First-principles data

crystal, system, method, remark, result
"gallium zinc oxide (amorphous, 1 Ga per 1 Zn)", "Ga atom (bonded to 4 O; 3.24 Å from the defect) at an O vacancy holding one H (charge +1; as H on metal; the missing O was bonded to 1 Ga and 2 Zn; nearest metals Zn at 2.0 Å, Ga at 2.1 Å, Zn at 2.3 Å, Ga at 2.9 Å and Ga at 3.2 Å)", r²SCAN, "such values missed their lab check; a learned potential made the glass; the sign means little, as η is near 1", nuclear quadrupole coupling constant C_Q of ⁷¹Ga -12.0 MHz; quadrupolar asymmetry parameter ηQ 0.92
"gallium zinc oxide (amorphous, 5 Ga per 1 Zn)", "Ga atom (bonded to 4 O; 2.31 Å from the defect) at an O vacancy (charge +2; the missing O was bonded to 3 Ga; nearest metals Ga at 1.9 Å, Ga at 2.2 Å, Ga at 2.3 Å, Ga at 3.0 Å and Ga at 3.5 Å)", LAK on r2SCAN geometries, such values missed their lab check; a learned potential made the glass, nuclear quadrupole coupling constant C_Q of ⁷¹Ga 10.2 MHz
a-InGaZnO (In:Ga:Zn = 1:4:1), "Ga atom (bonded to 5 O; 3.33 Å from the defect) at an O vacancy holding two H (charge 0; as two H on metals; the missing O was bonded to 3 Ga and 1 Zn; nearest metals Ga at 1.7 Å, Ga at 2.0 Å, Ga at 2.4 Å, Zn at 2.7 Å and Ga at 3.5 Å)", r²SCAN, such values missed their lab check; a learned potential made the glass, nuclear quadrupole coupling constant C_Q of ⁷¹Ga -20.1 MHz; quadrupolar asymmetry parameter ηQ 0.82
"indium gallium oxide (amorphous, 1 In per 5 Ga)", "Ga atom (bonded to 4 O; 3.05 Å from the defect) at interstitial H (charge -1; as H on metal; nearest metals Ga at 1.6 Å, Ga at 1.9 Å, Ga at 2.6 Å, Ga at 2.9 Å and Ga at 3.0 Å)", LAK on r2SCAN geometries, such values missed their lab check; a learned potential made the glass; usually not the lowest form at this charge, nuclear quadrupole coupling constant C_Q of ⁷¹Ga 17.0 MHz
"indium gallium oxide (amorphous, 1 In per 2 Ga)", "Ga atom (bonded to 4 O at 1.81 to 1.89 Å), defect-free, melt-quenched sample 4", r2SCAN with semicore states, such values missed their lab check; a learned potential made the glass, nuclear quadrupole coupling constant C_Q of ⁷¹Ga -13.2 MHz
amorphous Ga2O3, "Ga atom (bonded to 5 O; 3.86 Å from the defect) at an O vacancy with one H 2.4 Å away (charge -1; as H on metal; the missing O was bonded to 4 Ga; the metals nearest to the vacant site are Ga at 1.2 Å, Ga at 1.5 Å, Ga at 3.2 Å, Ga at 3.4 Å and Ga at 3.4 Å)", r²SCAN, such values missed their lab check; a learned potential made the glass; metals trap two of the electrons, nuclear quadrupole coupling constant C_Q of ⁷¹Ga 14.2 MHz; quadrupolar asymmetry parameter ηQ 0.74
"gallium zinc oxide (amorphous, 2 Ga per 1 Zn)", "Ga atom (bonded to 4 O; 2.34 Å from the defect) at an O vacancy (charge +2; the missing O was bonded to 2 Ga and 2 Zn; nearest metals Ga at 2.1 Å, Ga at 2.3 Å, Zn at 2.4 Å, Zn at 2.7 Å and Ga at 3.6 Å)", r²SCAN, such values missed their lab check; a learned potential made the glass, nuclear quadrupole coupling constant C_Q of ⁷¹Ga -38.7 MHz; quadrupolar asymmetry parameter ηQ 0.74
amorphous In-Ga-Zn oxide (In:Ga:Zn = 2:1:2), "Ga atom (bonded to 4 O at 1.81 to 1.88 Å), defect-free, quenched sample 5", r2SCAN with semicore states, such values missed their lab check; a learned potential made the glass, nuclear quadrupole coupling constant C_Q of ⁷¹Ga -16.1 MHz
amorphous In-Ga-Zn oxide (In:Ga:Zn = 3:2:1), "Ga atom (bonded to 4 O; 3.92 Å from the defect) at interstitial H (charge -1; as a hydroxyl; nearest metals Ga at 2.5 Å, In at 2.7 Å, In at 2.9 Å, In at 2.9 Å and In at 3.0 Å)", HSE06 on r2SCAN geometries, "such values missed their lab check; a learned potential made the glass; it may ionize in a larger cell; metals trap two of the electrons, and in HSE06 such forms are almost never as stable as charge +1; includes a lasting rearrangement of the glass", nuclear quadrupole coupling constant C_Q of ⁷¹Ga -20.3 MHz
"indium gallium oxide (amorphous, 1 In per 1 Ga)", "Ga atom (bonded to 4 O at 1.82 to 1.93 Å), defect-free, melt-quenched sample 6", r2SCAN with semicore states, such values missed their lab check; a learned potential made the glass, nuclear quadrupole coupling constant C_Q of ⁷¹Ga 20.7 MHz
a-InGaZnO (In:Ga:Zn = 2:1:3), "Ga atom (bonded to 4 O; 3.47 Å from the defect) at interstitial H (charge -1; as H on metal; nearest metals Zn at 1.7 Å, In at 1.9 Å, Zn at 2.9 Å, Zn at 3.4 Å and Ga at 3.5 Å)", r²SCAN, such values missed their lab check; a learned potential made the glass; usually not the lowest form at this charge; includes a lasting rearrangement of the glass, nuclear quadrupole coupling constant C_Q of ⁷¹Ga -8.6 MHz; quadrupolar asymmetry parameter ηQ 0.63
amorphous In-Ga-Zn oxide (In:Ga:Zn = 5:1:3), "Ga atom (bonded to 4 O at 1.80 to 1.90 Å), defect-free, quenched sample 6", LAK on r2SCAN geometries, such values missed their lab check; a learned potential made the glass, nuclear quadrupole coupling constant C_Q of ⁷¹Ga -20.1 MHz
amorphous Ga-Zn oxide (Ga:Zn = 1:2), "Ga atom (bonded to 5 O; 3.61 Å from the defect) at an O vacancy (charge +2; the missing O was bonded to 1 Ga and 2 Zn; nearest metals Zn at 2.3 Å, Zn at 2.6 Å, Ga at 2.9 Å, Zn at 3.1 Å and Zn at 3.1 Å)", LAK on r2SCAN geometries, such values missed their lab check; a learned potential made the glass, nuclear quadrupole coupling constant C_Q of ⁷¹Ga 18.2 MHz
a-InGaZnO (In:Ga:Zn = 1:3:6), "Ga atom (bonded to 4 O; 3.59 Å from the defect) at an O vacancy with one H 3.7 Å away (charge -1; as H on metal; the missing O was bonded to 1 Ga and 3 Zn; the metals nearest to the vacant site are Ga at 1.3 Å, Ga at 1.7 Å, Zn at 2.3 Å, Zn at 3.3 Å and Zn at 3.4 Å)", r²SCAN, "such values missed their lab check; a learned potential made the glass; metals trap two of the electrons, and in HSE06 such forms are almost never as stable as charge +1", nuclear quadrupole coupling constant C_Q of ⁷¹Ga 8.5 MHz; quadrupolar asymmetry parameter ηQ 0.60
low-density amorphous InGaZnO4 (5.24 g/cm³), "Ga atom (bonded to 4 O; 2.84 Å from the defect) at an O vacancy holding one H (charge -1; as H on metal; the missing O was bonded to 1 In, 1 Ga and 1 Zn; nearest metals Ga at 1.5 Å, Zn at 1.7 Å, In at 2.3 Å, Zn at 3.0 Å and Zn at 3.3 Å)", r²SCAN, "such values missed their lab check; a learned potential made the glass; it may ionize in a larger cell; metals trap two of the electrons, and in HSE06 such forms are almost never as stable as charge +1; the sign means little, as η is near 1", nuclear quadrupole coupling constant C_Q of ⁷¹Ga 18.7 MHz; quadrupolar asymmetry parameter ηQ 0.92
a-InGaZnO (In:Ga:Zn = 2:3:1), "Ga atom (bonded to 4 O; to 5 O without the defect; 3.16 Å from the defect) at an O vacancy with one H 2.9 Å away (charge -1; as H on metal; the missing O was bonded to 2 In and 2 Ga; the metals nearest to the vacant site are Zn at 0.9 Å, In at 2.2 Å, In at 2.4 Å, Ga at 2.6 Å and Zn at 3.4 Å)", r²SCAN, "such values missed their lab check; a learned potential made the glass; metals trap two of the electrons, and in HSE06 such forms are almost never as stable as charge +1; the sign means little, as η is near 1", nuclear quadrupole coupling constant C_Q of ⁷¹Ga -10.6 MHz; quadrupolar asymmetry parameter ηQ 0.98
a-InGaZnO (In:Ga:Zn = 1:2:1), "Ga atom (bonded to 4 O at 1.84 to 1.91 Å), defect-free, melt-quenched sample 5", LAK on r2SCAN geometries, such values missed their lab check; a learned potential made the glass, nuclear quadrupole coupling constant C_Q of ⁷¹Ga 23.9 MHz
"indium gallium oxide (amorphous, 2 In per 1 Ga)", "Ga atom (neighbours O at 1.88, 1.91, 1.96 and 2.21 Å; H at 1.56 Å; nearest metal Ga at 2.79 Å; 1.56 Å from the defect) at interstitial H (charge -1; as H on metal; nearest metals Ga at 1.6 Å, In at 2.1 Å, Ga at 3.0 Å, Ga at 3.1 Å and Ga at 3.4 Å)", LAK on r2SCAN geometries, such values missed their lab check; a learned potential made the glass; usually not the lowest form at this charge, nuclear quadrupole coupling constant C_Q of ⁷¹Ga 12.6 MHz; quadrupolar asymmetry parameter ηQ 0.68
a-InGaZnO (In:Ga:Zn = 3:1:1), "Ga atom (bonded to 4 O; 3.55 Å from the defect) at interstitial H (charge -1; as a hydroxyl; nearest metals In at 2.7 Å, In at 2.7 Å, In at 2.7 Å, In at 2.8 Å and Ga at 3.1 Å)", HSE06 on r2SCAN geometries, "such values missed their lab check; a learned potential made the glass; metals trap two of the electrons, and in HSE06 such forms are almost never as stable as charge +1; includes a lasting rearrangement of the glass; the sign means little, as η is near 1", nuclear quadrupole coupling constant C_Q of ⁷¹Ga 11.7 MHz
amorphous In-Ga-Zn oxide (In:Ga:Zn = 1:3:2), "Ga atom (bonded to 4 O at 1.84 to 1.87 Å), defect-free, quenched sample 6", LAK on r2SCAN geometries, such values missed their lab check; a learned potential made the glass, nuclear quadrupole coupling constant C_Q of ⁷¹Ga 18.9 MHz